First-principles data

With DFT-r2SCAN, we obtain for Ca3Ga2 (P42/mnm) a rigidity modulus of 21 GPa and a Young's modulus of 53 GPa.

With DFT-r2SCAN, we obtain for Rb3As2Cl9 (P63/mmc) a rigidity modulus of 6 GPa and a Young's modulus of 16 GPa.

With r2SCAN+rVV10, we obtain for CuAu-ordered CuAlSe2 (P-4m2) a rigidity modulus of 30 GPa and a Young's modulus of 80 GPa.

Calculations on Y2HfN3 (C2/m) with DFT-r2SCAN yield a rigidity modulus of 151 GPa and a Young's modulus of 364 GPa.